When PtPd₂Nb (P4/mmm, tetragonal) is calculated with HSE, the compression modulus is 231 GPa.

When ordered W₀.₅Mo₂.₅Pt (P4̄m2, tetragonal) is calculated with GGA-PBEsol, the compression modulus is 295 GPa.

When InWV₂ (P4/mmm, tetragonal) is calculated with PET-OMat-S (machine-learned potential), the compression modulus is 155 GPa.

We ran GGA-PBEsol on Ni₄Sc₂BCSi₂ (Amm2, orthorhombic) and found that its compression modulus is 193 GPa.

We ran HSE on KRbLaYTe2S2 (P2/m) and found that its compression modulus is 32 GPa.

When ordered Mg₀.₅Cd₀.₅As₂ (F222, orthorhombic) (superlattice with a 1 + 1 repeat) is calculated with GGA-PBEsol, the compression modulus is 43 GPa.

We ran GGA-PBEsol on InPdHfLi (F4̄3m, cubic) and found that its compression modulus is 121 GPa.

We ran PET-MAD-S 1.6 (machine-learned potential) on Sr2Si3Al5 (P-4m2) and found that its compression modulus is 65 GPa.

When MnCs₂I₅Br (I4mm, tetragonal) is calculated with GGA-PBEsol, the compression modulus is 11 GPa.

When ordered BaS₀.₂₅Se₀.₇₅ (Pmmm, orthorhombic) is calculated with GGA-PBEsol, the compression modulus is 42 GPa.

When Pd₂RaBaO₆ (P3m1, trigonal) is calculated with HSE, the compression modulus is 66 GPa.

When Nb2Ti2CN3 (Pm) is calculated with GGA-PBEsol, the compression modulus is 290 GPa.

Measurements on HfS2 (P-3m1) find a bulk modulus of 31.9 GPa. When hafnium disulfide (Fd3̄m, cubic) is calculated with GGA-PBEsol, the compression modulus is 46 GPa.

When NbTi5C6 (P-3m1) is calculated with PET-MAD-S 1.6 (machine-learned potential), the compression modulus is 246 GPa.

When AgScY (I4mm, tetragonal) is calculated with HSE, the compression modulus is 62 GPa.

We ran MACE-MPA-0 (machine-learned potential) on wolframite-type gallium tantalate (P2/c, monoclinic) and found that its compression modulus is 185 GPa.

We ran GGA-PBEsol on CsKScInCl6 (R3) and found that its compression modulus is 18 GPa.

When Mo₂RuNb (F4̄3m, cubic) is calculated with PET-OMAD-S (machine-learned potential), the compression modulus is 249 GPa.

We ran PET-OMat-S (machine-learned potential) on Zn₃Pd₂ (P3̄m1, trigonal) and found that its compression modulus is 102 GPa.

When ordered Hg₀.₇₅Zn₀.₂₅Te (I4̄2m, tetragonal) is calculated with GAM, the compression modulus is 28 GPa.

We ran PET-OMat-S (machine-learned potential) on BeCdSi2P4 (I-4) and found that its compression modulus is 82 GPa.

When AuMo₂C (P6₃/mmc, hexagonal) is calculated with PET-OMAD-S (machine-learned potential), the compression modulus is 228 GPa.

We ran GGA-PBEsol on GaZnTaSi (I4̄m2, tetragonal) and found that its compression modulus is 151 GPa.

We ran MACE-MPA-0 (machine-learned potential) on HfNa₂BaSe₃S (Cm, monoclinic) and found that its compression modulus is 23 GPa.

We ran SevenNet-0 (machine-learned potential) on Ga₄GeBi₂Se (I4̄2m, tetragonal) and found that its compression modulus is 34 GPa.

We ran GGA-PBEsol on PtYMgGe₂ (I4̄m2, tetragonal) and found that its compression modulus is 107 GPa.

When CsGeAs (P3m1, trigonal) is calculated with PET-OMat-S (machine-learned potential), the compression modulus is 25 GPa.

We ran PET-OMAD-S (machine-learned potential) on marcasite iron ditelluride (pressure: 1.5 GPa) and found that its compression modulus is 109 GPa.

When NiFeTi₄ (P4/mmm, tetragonal) is calculated with PET-OMat-S (machine-learned potential), the compression modulus is 140 GPa.

When Bi₂RbNaO₄ (C2, monoclinic) is calculated with SevenNet-0 (machine-learned potential), the compression modulus is 15 GPa.

We ran GGA-PBEsol on Sr2ZrAlO6 (Fm-3m) and found that its compression modulus is 162 GPa.

We ran HSE on AgZnBa₂N (P4/mmm, tetragonal) and found that its compression modulus is 41 GPa.